First-principles data

| Crystal | System | Method | Remark | Result |
|---|---|---|---|---|
| 2-atom Cu cluster on chlorinated monoclinic HfO2(-111), with 2.3 terminal Cl and 6.9 bridging Cl per nm² | putative ground state, reactive adsorption included | r2SCAN+rVV10 | it reacts with the surface, and a lower structure may well be missing | minimum Cu–Cu distance within the cluster 2.30 Å; min. distance to a surface chlorine atom 2.32 Å; cluster charge by Bader (QTAIM) partitioning 0.34 e; total Hirshfeld spin moment of the cluster 0.0 Bohr magnetons; cluster–support adhesion energy, E_adh (gas-phase cluster fixed in the adsorbed geometry as reference, positive for binding) 2.03 eV |
| bare Si0.25Ge0.75(001)-2×1 surface | reaction SiH2Cl2(g) → SiHCl2* + H* (dissociative adsorption) at the two atoms of one dimer (bare Si and bare Si), lateral cell area of 2.51 nm² | rev-vdW-DF2//r2SCAN+rVV10 | r2SCAN+rVV10 missed its lab check on barriers; one random arrangement of the alloy | activation barrier from the adsorbed state 0.23 eV; TS energy vs. separated reactants -0.12 eV; reverse barrier 1.96 eV; Ea,overall (largest energy increase from any state to a later one) 0.23 eV |
| gaseous SbO2F | name: fluorodioxoantimony | ωB97M-V//ωB97X-D3(BJ) | - | ΔE for cation relaxation from the neutral equilibrium structure -0.48 eV; energy of the optimised anion relative to the vertically formed anion -1.38 eV |
| α-cristobalite SiO2(101) at a single-silanol coverage of 4.9 groups/nm² | etch step (*CH2)SiF2(CH3) + HF(g) → *CH3 + SiF3(CH3)(g) (HF breaking the last Si-C back bond), 1.63 nm² slab model | HSE06-D3(BJ)//r2SCAN+rVV10 with a CCSD(T) cluster correction | r2SCAN+rVV10 missed its lab check on barriers | energy barrier from the adsorbed reactants to the transition state 2.15 eV; ETS (relative to separated reactants) 1.56 eV; Ea,rev (from adsorbed products) 3.07 eV |
| gas-phase AlCl3 + SiH3 → AlCl2 + SiH3Cl abstraction transition state | reaction path with spin multiplicity 2 | ωB97X-D3(BJ) | - | imag. freq. (abs. value) 132 cm^-1; length of the extra aluminum-silicon bond connecting the two reaction partners 2.78 Å; Al–Si Mayer BO (additional inter-reactant bond) 0.46; Hirshfeld partial charge summed over the first reactant's atoms -0.11 e; total spin population on the atoms of the first reactant 0.69 |
| electron-impact cracking of CFClBr gas to CFBr⁺ + Cl + 2e⁻ | - | ωB97M-V//ωB97X-D3(BJ) | not checked against measurements | minimum energy thermochemically required for the reaction at 0 K 12.40 eV |
| clean (111) surface of copper | inhibitor layer of pentanenitrile (bound by BuCN → C5H8N* + ½ H2), 1.48 nm² periodic slab, molecular surface concentration 0.7 nm⁻² | r2SCAN+rVV10 | this layer may not form | covered area fraction (van der Waals spheres) 0.21; diameter of the largest gap in the layer 8.5 Å; average height of each molecule's highest atom above the surface 4.5 Å |
| baddeleyite (zirconium(IV) oxide) | point defect O_i, charge -1, spin 1/2, about C1 symmetry, nucleus: Zr with 8 O at 2.07 to 2.36 Å, 2.21 Å from the atom with the most spin | r2SCAN on HSE06 geometries | this charge is never the stable one; the isotropic part is numerically unsure by about 3 MHz; the isotropic part lacks core polarization; in a test radical the isotropic part was over 25% off the all-electron value | ⁹¹Zr isotropic hyperfine coupling constant 11.0 MHz |
| SiCl4 adsorbed on a bare amorphous InGaZnO4 slab | molecular adsorption, coverage 0.86 nm⁻² | r2SCAN+rVV10 | one small patch, and a learned potential made the glass; at best metastable, as a reacted form is lower in r2SCAN+rVV10 | shortest Cl-Zn bond length between adsorbate and surface 2.35 Å; shortest Si-O bond length between adsorbate and surface 1.74 Å; largest change in d(Si–Cl) from the free to the adsorbed molecule 0.256 Å |
| amorphous oxide with a metal composition of In:Ga:Zn = 4:2:3 | In atom (bonded to 5 O; 3.96 Å from the defect) at an O vacancy (charge 0; the missing O was bonded to 1 In, 1 Ga and 1 Zn; nearest metals Ga at 1.6 Å, Zn at 1.7 Å, In at 2.3 Å, In at 3.0 Å and Zn at 3.1 Å) | LAK on r2SCAN geometries | such values missed their lab check, which had only other elements; a learned potential made the glass | ¹¹⁵In nuclear quadrupole coupling constant (C_Q) -226 MHz |
| gas-phase reaction GaCl(OH)2 → Ga(OH)2 + Cl | - | a collision-limit estimate on ωB97M(2)//PBE0-D3(BJ) | not checked against measurements | log10 of the upper-bound first-order rate constant (s⁻¹) in the high-pressure limit at 200 °C -29.1; log10 of the upper-bound first-order rate constant (s⁻¹) in the high-pressure limit at 300 °C -21.1; log10 of the upper-bound first-order rate constant (s⁻¹) in the high-pressure limit at 400 °C -15.5 |
| W(NtBu)2(NMe2)2 adsorbed on bare cubic TaN(100), distorted | molecular adsorption, coverage 0.65 nm⁻² | vdW-DF2 | the same calculation in r2SCAN+rVV10 missed its lab check; the clean slab has a lower form in this method; the thin slab distorts; the surface is metastable, as it has a lower form; at best metastable, as a reacted form is lower in r2SCAN+rVV10; a bond of the surface opens | binding energy to the surface (negative if bound) -3.42 eV |
| bare Mo(110) | Cl atom (in BCl2; bonded to B, and to 2 Mo of the surface) of the adsorbed product of the step BCl3 → BCl2* + Cl*, coverage 0.89 per nm² | r2SCAN+rVV10 | the product may have lower forms | bonded Cl–B distance 1.92 Å; smallest r(Cl–Mo) to a substrate atom 2.58 Å; d_max(Cl–Mo_surf) 2.69 Å; vertical distance above the highest heavy atom of the adsorbate-free surface 2.3 Å |
| NH2/NH-terminated amorphous Si3N4 (4.3 NH2/nm², 4.3 NH/nm²) | full inhibitor layer of benzenethiol (bound by PhSH + NH2* → C6H5S* + NH3), 1.16 nm² periodic slab, molecular surface concentration 3.4 nm⁻² | r2SCAN+rVV10 | this method missed its lab check on layers' densities and losses; one patch of a glass that a learned potential made; the slab has a lower form; this layer may not form | layer-averaged reaction energy per molecule -0.23 eV; ΔEr of re-attaching the weakest-held molecule -0.01 eV |
| amorphous InGaO_x (In/Ga = 3/1) | O atom (bonded to 3 In; 3.39 Å from the defect) at interstitial H (charge -1; as H on metal; nearest metals In at 1.9 Å, In at 2.0 Å, Ga at 3.0 Å, In at 3.1 Å and In at 3.4 Å) | HSE06 on r2SCAN geometries | such values missed their lab check; a learned potential made the glass; usually not the lowest form at this charge; includes a lasting rearrangement of the glass | ¹⁷O quadrupole coupling C_Q (eQV_zz/h) 5.09 MHz |
| gas-phase protolysis CoCp(CO)2 + HCOOH → Co(HCOO)(CO)2 + CpH | - | ωB97X-D3(BJ) | - | entropy of activation at 298 K and 1 bar relative to the separated reactants on the triplet path -143.1 J/(mol K); ΔE_ZPE (triplet TS minus separated reactants) -19.4 kJ mol⁻¹ |